First-principles data

| Crystal | Symmetry | Functional | Remark | Pugh's ductility index (B/G) | Longitudinal wave velocity [km/s] | v_t [km/s] | Average sound speed v_avg [km/s] | Characteristic Debye temperature Θ [K] | Glass limit of κ_lat [W/m-K] |
|---|---|---|---|---|---|---|---|---|---|
| La4ZnIn3 | P4/mmm | r2SCAN | metallic, and in good metals electrons carry most of the heat | 2.06 | 3.50 | 1.90 | 2.12 | 203 | 0.42 |
| Y2RuPt3Al4 | P-4m2 | r2SCAN | metallic, and in good metals electrons carry most of the heat | 3.38 | 4.65 | 2.14 | 2.41 | 273 | 0.72 |
| Cu2Ti3O8 | C2/m | r2SCAN | - | 2.07 | 7.05 | 3.82 | 4.27 | 574 | 1.7 |
| Li2MnBr4 | Cmmm | r2SCAN+U | - | 1.65 | 3.25 | 1.88 | 2.09 | 215 | 0.47 |